Calculated properties

Fe2Ni2Ga (R-3m) / r2SCAN meta-GGA / ρ: 8.51 g cm⁻³ / formation energy ΔE_cp relative to the most competing phases: 51 meV per atom / E_coh: 4.46 eV atom⁻¹ / total DOS at the Fermi energy: 0.84 per eV per atom